Simulation summary

Crystal  Space group  Theory  Log moment slope with log volume  Hydrostatic bulk modulus [GPa]
Ti7MnSr5Ba3O24  Cm  r²SCAN+U  0.33  148
C4H14MnN8O6  P-1  r²SCAN+rVV10  -0.02  15.7
Pt2BaO6  P-31m  r2SCAN  0.33  89.7
Ni5Se4O12Br2  P-1  r²SCAN+U  0.05  54.5